DFT results

DD-PBE0 on HSE06 geometries gives Vac_C-Vac_C in zinc-blende silicon carbide (3C structure, spin-1/2 center with net charge +1 and roughly Cs symmetry) a spin population summed over all C atoms of 0.35 electrons and a spin population summed over all Si atoms of 0.65 electrons.